Simulation summary

At the WC level, Rb3CoH6 (Fm-3m) (+2.4% biaxial strain in the (111) plane) shows a calculated minimum direct band gap of 1.767 eV.
At the GGA-PBEsol level, Ge2HfSi2Ti3 (Pm, No. 6) shows a cell volume per atom of 15.6 Å^3/atom.